Simulation summary

[r2SCAN+rVV10] monoclinic sodium iron selenide NaFeSe2 in C2/c, monoclinic: formation energy from the elements = -0.74 eV/atom
[r2SCAN+rVV10] InSn3Sb in C2/m: formation energy from the elements = -0.02 eV/atom